First-principles data

1. InGaZnO₄ (amorphous, low density, 5.24 g/cm³), O atom (neighbours Zn at 1.84 Å (which has 4 O), In at 2.09 Å (5 O), In at 2.14 Å (5 O); 2.79 Å from the defect) at an O vacancy (charge +2; the missing O was bonded to 1 Ga and 3 Zn; nearest metals Zn at 1.8 Å, Ga at 2.0 Å, Zn at 2.8 Å, Zn at 2.8 Å and In at 3.5 Å): LAK ΔSCF on r2SCAN geometries (remark: not checked against measurements; a learned potential made the glass; includes a lasting rearrangement of the glass; without the cell's charged background, about 0.2 eV higher per unit of positive charge) O 1s core-level binding energy shift relative to the O average in the defect-free film -0.34 eV